* acetic acid attack in water that cleaves the Si–O bond of a SiF3-OSiH3 cluster used to model SiO2, with 3 extra explicit water molecules and 1 M etchant, via an associative route: ωB97M-V/C-PCM//B3LYP-D4 (remark: this method missed its lab check) ΔG_RC relative to isolated reactants (T = 25 °C) 29.8 kJ mol⁻¹, relative Gibbs energy of TS1 (Si-O formation, 25 °C, separated reactants taken as zero) 46.4 kJ mol⁻¹, ΔG(INT1, adduct) at 25 °C relative to separated reactants 25.3 kJ mol⁻¹, ΔG_TS2 relative to the free reactants (Si-O bond forming, T = 25 °C) 41.3 kJ mol⁻¹, second-intermediate free energy referenced to the free reactants (adduct, 25 °C) 23.0 kJ mol⁻¹, relative free energy of TS3 (2 H transfers, 25 °C, isolated reactants = 0) 48.7 kJ mol⁻¹